Task: estimate the PET-OMat-S (machine-learned potential) result for the Mn-Pd-Co compound MnPd5Co6 in #65 (remark: without LO-TO splitting).
Answer: maximum zone-center phonon frequency (no LO-TO splitting) 242 cm^-1

Q: What does PET-OMat-S (machine-learned potential) give for the Hf-Mn-Zn compound HfMn2Zn3 in #123 (remark: not the ground state; without LO-TO splitting)?
A: The maximum zone-center phonon frequency (no LO-TO splitting) is 213 cm^-1.

Task: estimate the DFT (PBEsol) result for scandium iridium cobalt silicide (ScIrCoSi) in #216 (remark: without LO-TO splitting).
Answer: maximum zone-center phonon frequency (no LO-TO splitting) 322 cm^-1

Task: estimate the PET-MAD-S 1.6 (machine-learned potential) result for the Hf-Ru-Pd-Bi compound Hf2RuPdBi2 in #122 (remark: without LO-TO splitting).
Answer: maximum zone-center phonon frequency (no LO-TO splitting) 196 cm^-1

Q: What does DFT (PBEsol) give for MgSbTe2Br in #12 (remark: without LO-TO splitting)?
A: The maximum zone-center phonon frequency (no LO-TO splitting) is 252 cm^-1.

Task: estimate the DFT (r2SCAN) result for Pt3Au2Ga2 in R-3m (remark: without LO-TO splitting).
Answer: maximum zone-center phonon frequency (no LO-TO splitting) 215 cm^-1

Task: estimate the DFT (LDA) result for MoSiC2 in #115 (at 2.5 GPa) (remark: without LO-TO splitting).
Answer: maximum zone-center phonon frequency (no LO-TO splitting) 738 cm^-1

Q: What does PET-OMAD-S (machine-learned potential) give for the Ta-Hf compound Ta5Hf2 in #139 (remark: without LO-TO splitting)?
A: The maximum zone-center phonon frequency (no LO-TO splitting) is 158 cm^-1.

Q: What does WC give for barium lithium oxide (BaLi2O2) in #141 (remark: without LO-TO splitting)?
A: The maximum zone-center phonon frequency (no LO-TO splitting) is 740 cm^-1.

Q: What does PET-OMat-S (machine-learned potential) give for the Ta-Ni-Cd compound TaNi6Cd in #123 (remark: without LO-TO splitting)?
A: The maximum zone-center phonon frequency (no LO-TO splitting) is 249 cm^-1.

Task: estimate the PET-OMAD-S (machine-learned potential) result for the Hg-Ag compound Hg4Ag3 in #139 (remark: without LO-TO splitting).
Answer: maximum zone-center phonon frequency (no LO-TO splitting) 131 cm^-1

Q: What does SevenNet-0 (machine-learned potential) give for iron gallium silicide (Fe5Ga2Si) in #139 (remark: without LO-TO splitting)?
A: The maximum zone-center phonon frequency (no LO-TO splitting) is 329 cm^-1.

Q: What does DFT (PBEsol) give for zinc lanthanum bismuth oxide (Zn2LaBiO6) in #148 (remark: without LO-TO splitting)?
A: The maximum zone-center phonon frequency (no LO-TO splitting) is 590 cm^-1.

Q: What does DFT (r2SCAN) give for trigonal Se in P3221 (remark: doubtful: it relaxed to a cell whose proportions differ from the given one's by over 8%; without LO-TO splitting)?
A: The maximum zone-center phonon frequency (no LO-TO splitting) is 246 cm^-1.
Measurements on it find a highest zone-centre phonon of 237 cm⁻¹ (trigonal selenium, single crystal, A1, Raman).

Q: What does MACE-MPA-0 (machine-learned potential) give for iron palladium in #221 (remark: not the ground state; without LO-TO splitting)?
A: The maximum zone-center phonon frequency (no LO-TO splitting) is 178 cm^-1.

Q: What does PET-OMat-S (machine-learned potential) give for the Nb-V-Ni compound Nb3V5Ni in #44 (remark: without LO-TO splitting)?
A: The maximum zone-center phonon frequency (no LO-TO splitting) is 256 cm^-1.

Task: estimate the DFT (PBEsol) result for LuFeSi in Pnma (remark: without LO-TO splitting).
Answer: maximum zone-center phonon frequency (no LO-TO splitting) 365 cm^-1

Q: What does PET-OMAD-S (machine-learned potential) give for MgHg3S4 in C2/m (remark: without LO-TO splitting)?
A: The maximum zone-center phonon frequency (no LO-TO splitting) is 324 cm^-1.

Q: What does DFT (PBEsol) give for Mg2SnGeP4 in #82 (remark: without LO-TO splitting)?
A: The maximum zone-center phonon frequency (no LO-TO splitting) is 375 cm^-1.

Task: estimate the hybrid DFT (HSE06) result for CsMg4PAs2 in #123 (remark: without LO-TO splitting).
Answer: maximum zone-center phonon frequency (no LO-TO splitting) 325 cm^-1

Task: estimate the PET-OMat-S+D3(BJ) (machine-learned potential) result for C3H6Cl6Si3 in #2 (remark: without LO-TO splitting).
Answer: maximum zone-center phonon frequency (no LO-TO splitting) 3041 cm^-1

Q: What does PET-MAD-S 1.6+D3(BJ) (machine-learned potential) give for C6H2F4O2 in P21/c (+1% biaxial strain in the (010) plane) (remark: without LO-TO splitting)?
A: The maximum zone-center phonon frequency (no LO-TO splitting) is 3407 cm^-1.

Q: What does PET-OMat-S (machine-learned potential) give for the Ti-Pt compound Ti2Pt3 in #63 (remark: without LO-TO splitting)?
A: The maximum zone-center phonon frequency (no LO-TO splitting) is 284 cm^-1.

Task: estimate the HSE12s result for Sc2ZrIn in P4/mmm (remark: without LO-TO splitting).
Answer: maximum zone-center phonon frequency (no LO-TO splitting) 213 cm^-1

Task: estimate the MACE-MPA-0 (machine-learned potential) result for SrZnSSe in #160 (remark: without LO-TO splitting).
Answer: maximum zone-center phonon frequency (no LO-TO splitting) 231 cm^-1

Q: What does HSE06+D3(BJ) give for C3H9In in #86 (at 3 GPa) (remark: without LO-TO splitting)?
A: The maximum zone-center phonon frequency (no LO-TO splitting) is 3233 cm^-1.

Task: estimate the PET-OMat-S (machine-learned potential) result for niobium silver silicide (NbAgSi2) in #129 (remark: without LO-TO splitting).
Answer: maximum zone-center phonon frequency (no LO-TO splitting) 338 cm^-1

Q: What does MACE-MPA-0 (machine-learned potential) give for Ni5GaP in P4/mmm (remark: without LO-TO splitting)?
A: The maximum zone-center phonon frequency (no LO-TO splitting) is 379 cm^-1.

Q: What does PET-OMat-S (machine-learned potential) give for the Yb-Cu compound YbCu2 in #227 (remark: without LO-TO splitting)?
A: The maximum zone-center phonon frequency (no LO-TO splitting) is 236 cm^-1.

Task: estimate the PET-OMat-S (machine-learned potential) result for In2Al2NSb3 in #25 (remark: without LO-TO splitting).
Answer: maximum zone-center phonon frequency (no LO-TO splitting) 658 cm^-1

Task: estimate the PET-OMat-S (machine-learned potential) result for the Sc-W-Mn compound Sc4WMn5 in #123 (remark: without LO-TO splitting).
Answer: maximum zone-center phonon frequency (no LO-TO splitting) 267 cm^-1

Task: estimate the PET-OMat-S (machine-learned potential) result for the Ta-Nb-V-Fe compound Ta4NbV3Fe4 in #10 (remark: without LO-TO splitting).
Answer: maximum zone-center phonon frequency (no LO-TO splitting) 367 cm^-1